crystal; space group; system; method; PBEsol-1/2 band gap with the correction on O 2p [eV]
Au₃Ta₇O₁₉; P6₃/m, No. 176; shells: O 2p; PBEsol-1/2 on O 2p; 1.37